{"formula": "intermetallic Co2PtNi9", "sg": "P4/mmm", "case": "Cu_Ni center (site 1 of 4), 11.1% Cu doping", "xc": "DFT (PBEsol)", "a-axis length [Å]": 3.525, "lattice parameter c [Å]": 10.53, "average nearest-neighbor distance at the 12-coordinate dopant site [Å]": 2.482, "lattice volume change on a per-atom basis [%]": 0.718}
{"formula": "HfTaSe", "sg": "P4/nmm", "case": "Mo substituting for Ta, 1 in 8", "xc": "r²SCAN+D3(BJ)", "a-axis length [Å]": 3.467, "lattice parameter c [Å]": 9.834, "average nearest-neighbor distance at the 14-coordinate dopant site [Å]": 3.077, "lattice volume change on a per-atom basis [%]": -0.139}
{"formula": "Sr2PtZn3Ga4", "sg": "C222", "case": "Al substituting for Zn (5-fold site), 1 in 9", "xc": "r2SCAN meta-GGA", "a-axis length [Å]": 6.133, "b lattice parameter [Å]": 6.172, "lattice parameter c [Å]": 10.65, "average nearest-neighbor distance at the 5-coordinate dopant site [Å]": 2.624, "lattice volume change on a per-atom basis [%]": 0.596}
{"formula": "AcYTl2Se4", "sg": "P2/m", "case": "Cd substituting for Tl (site 1 of 2), 1 in 8", "xc": "r2SCAN meta-GGA", "a-axis length [Å]": 7.569, "b lattice parameter [Å]": 4.358, "lattice parameter c [Å]": 8.047, "average nearest-neighbor distance at the 6-coordinate dopant site [Å]": 3.207, "lattice volume change on a per-atom basis [%]": -1.186}
{"formula": "omega-titanium", "case": "Zr_Ti center (14-fold site), 1 of 36 replaced", "xc": "r2SCAN meta-GGA", "a-axis length [Å]": 4.583, "lattice parameter c [Å]": 2.838, "average nearest-neighbor distance at the 14-coordinate dopant site [Å]": 3.014, "lattice volume change on a per-atom basis [%]": 1.171}
{"formula": "Ga5P4Sb", "sg": "Cm", "xc": "r2SCAN meta-GGA", "a-axis length [Å]": 6.838, "b lattice parameter [Å]": 3.948, "lattice parameter c [Å]": 16.32}
{"formula": "In5GeS4", "sg": "I4/m", "xc": "r2SCAN meta-GGA", "a-axis length [Å]": 8.943, "lattice parameter c [Å]": 5.605, "theoretical density [g/cm3]": 5.741, "nearest-neighbor distance averaged over all atoms [Å]": 2.724, "avg. distance from S to its 6 NNs [Å]": 2.829}
{"formula": "La6PSb5", "sg": "C2/m", "xc": "r2SCAN meta-GGA", "a-axis length [Å]": 7.941, "b lattice parameter [Å]": 13.74, "lattice parameter c [Å]": 7.932, "theoretical density [g/cm3]": 5.996, "nearest-neighbor distance averaged over all atoms [Å]": 3.174, "lattice angle β of the conventional cell [deg]": 109.5}
{"formula": "germanium nitride", "sg": "P31c", "case": "Ta_Ge center (site 2 of 2), 1 of 12 replaced", "xc": "r2SCAN meta-GGA", "a-axis length [Å]": 8.331, "lattice parameter c [Å]": 5.999, "average nearest-neighbor distance at the 4-coordinate dopant site [Å]": 1.948, "lattice volume change on a per-atom basis [%]": 3.550}
{"formula": "In3Se4 (indium selenide)", "sg": "R-3m", "xc": "r²SCAN+rVV10", "a-axis length [Å]": 4.003, "lattice parameter c [Å]": 38.11, "measured": "a = 3.964, c = 39.59 Å (layered rhombohedral)"}
{"formula": "3R β-CuCNS", "sg": "R3m", "case": "Ge substituting for S, 1 in 8", "xc": "r2SCAN meta-GGA", "a-axis length [Å]": 3.788, "lattice parameter c [Å]": 16.52, "avg. dopant–NN distance [Å]": 1.937, "lattice volume change on a per-atom basis [%]": 0.849}
{"formula": "HfTa3C4 (hafnium tantalum carbide)", "sg": "I4/mmm", "case": "Nb_Ta center (site 1 of 2), 1 of 12 replaced", "xc": "r2SCAN meta-GGA", "a-axis length [Å]": 4.502, "lattice parameter c [Å]": 9.002, "average nearest-neighbor distance at the 6-coordinate dopant site [Å]": 2.264, "lattice volume change on a per-atom basis [%]": 0.105}
{"formula": "monocalcium aluminate", "sg": "P2_1/m", "case": "C_O center (site 3 of 4), 12.5% C doping", "xc": "HSE06 hybrid DFT", "a-axis length [Å]": 5.760, "b lattice parameter [Å]": 3.759, "lattice parameter c [Å]": 7.127, "average nearest-neighbor distance at the 2-coordinate dopant site [Å]": 2.010, "lattice volume change on a per-atom basis [%]": 4.584}
{"formula": "Sn6SiGe7", "sg": "R3m", "case": "Pb_Sn center (site 3 of 6), 16.7% Pb doping", "xc": "r2SCAN meta-GGA", "a-axis length [Å]": 4.292, "lattice parameter c [Å]": 74.20, "average nearest-neighbor distance at the 4-coordinate dopant site [Å]": 2.741, "lattice volume change on a per-atom basis [%]": 1.486}
{"formula": "intermetallic SrCa2YPd", "sg": "P2/m", "case": "Ni_Pd center, 1 of 6 replaced", "xc": "r2SCAN meta-GGA", "a-axis length [Å]": 5.445, "b lattice parameter [Å]": 5.771, "lattice parameter c [Å]": 5.783, "average nearest-neighbor distance at the 6-coordinate dopant site [Å]": 2.770, "lattice volume change on a per-atom basis [%]": -0.976}
{"formula": "Ta2PdC", "sg": "R-3m", "xc": "r2SCAN meta-GGA", "a-axis length [Å]": 3.081, "lattice parameter c [Å]": 20.70}
{"formula": "ordered Cs0.5Rb0.5CdSb", "sg": "P-3m1", "case": "Bi_Sb center, 1 of 8 replaced", "xc": "r2SCAN meta-GGA", "a-axis length [Å]": 4.877, "lattice parameter c [Å]": 11.49, "average nearest-neighbor distance at the 3-coordinate dopant site [Å]": 2.866, "lattice volume change on a per-atom basis [%]": 0.723}
{"formula": "Ga3N2As", "sg": "P6_3mc", "case": "Si_Ga center (next to 4 N), 1 of 24 replaced", "xc": "r2SCAN meta-GGA", "a-axis length [Å]": 3.443, "lattice parameter c [Å]": 17.20, "average nearest-neighbor distance at the 4-coordinate dopant site [Å]": 1.827, "lattice volume change on a per-atom basis [%]": 0.139}
{"formula": "In5GaSe6 (indium gallium selenide)", "sg": "P3m1", "xc": "r²SCAN+D3(BJ)", "a-axis length [Å]": 3.976, "lattice parameter c [Å]": 25.14}
{"formula": "intermetallic NbRhCu4", "sg": "F-43m", "case": "Ir_Rh center, 1 of 4 replaced", "xc": "r2SCAN meta-GGA", "a-axis length [Å]": 6.726, "average nearest-neighbor distance at the 16-coordinate dopant site [Å]": 2.819, "lattice volume change on a per-atom basis [%]": -0.045}
{"formula": "TaSi2", "sg": "P3212", "case": "Sn substituting for Ta, 1 in 9", "xc": "r2SCAN meta-GGA", "a-axis length [Å]": 4.788, "lattice parameter c [Å]": 6.673, "average nearest-neighbor distance at the 10-coordinate dopant site [Å]": 2.829, "lattice volume change on a per-atom basis [%]": 2.491}
{"formula": "intermetallic TiTaNbMo6", "sg": "Fmm2", "xc": "r2SCAN meta-GGA", "a-axis length [Å]": 4.576, "b lattice parameter [Å]": 13.33, "lattice parameter c [Å]": 9.518}
{"formula": "YCuSi (yttrium copper silicide)", "sg": "P4/nmm", "case": "In_Si center, 1 of 8 replaced", "xc": "r2SCAN meta-GGA", "a-axis length [Å]": 4.139, "lattice parameter c [Å]": 6.598, "average nearest-neighbor distance at the 4-coordinate dopant site [Å]": 2.683, "lattice volume change on a per-atom basis [%]": 2.707}
{"formula": "PdAgZnIn", "sg": "F-43m", "case": "Au substituting for Zn, 1 in 8", "xc": "r2SCAN meta-GGA", "a-axis length [Å]": 6.447, "average nearest-neighbor distance at the 8-coordinate dopant site [Å]": 2.871, "lattice volume change on a per-atom basis [%]": 0.579}